Calculated properties

r²SCAN run on theta-Ga₂Cu, neutral Ga vacancy defect, 24-atom supercell, Ga-rich conditions (remark: doubtful: it includes the strain energy of another functional's geometry) finished: E_f = 1.12 eV
PBE+D3 run on ZnAlGaSe4 [I-4], neutral Ga-on-Al antisite, 35-atom cell, from the pure elements (remark: doubtful: it includes the strain energy of another functional's geometry) finished: E_f = 0.59 eV
GGA-PBE run on Al₃AsSb₂ [P3m1, trigonal], neutral Al self-interstitial, 36-atom supercell, referenced to the pure elements (remark: doubtful: it includes the strain energy of another functional's geometry) finished: E_f = 2.31 eV
GGA-PBE run on zirconium silicon sulfide [P4/nmm, tetragonal], neutral S self-interstitial, -2.4% biaxial (001) strain, 24-atom supercell, elemental reference states (remark: doubtful: it includes the strain energy of another functional's geometry) finished: E_f = 5.96 eV
r2SCAN+D4 run on Ga₄In₂P₃Sb₃ [Pmm2, orthorhombic], neutral In antisite on the Ga site (next to 4 P), 24-atom supercell, referenced to the pure elements (remark: doubtful: it includes the strain energy of another functional's geometry) finished: E_f = 0.00 eV
rev-vdW-DF2 run on ZrTiS₂Se₂ [P3̄m1, trigonal], neutral Se vacancy defect, 24-atom supercell, referenced to the pure elements finished: E_f = 3.03 eV
PET-OMat-S (machine-learned potential) run on ordered Ge₀.₂₅Si₀.₇₅ [Pmn2₁, orthorhombic], neutral Si self-interstitial, +1.5% biaxial (001) strain, 32-atom supercell, Si-rich conditions finished: E_f = 3.38 eV
GGA-PBEsol run on GaAl3O6 [R3], neutral Li interstitial, 40-atom cell, from the pure elements finished: E_f = 2.19 eV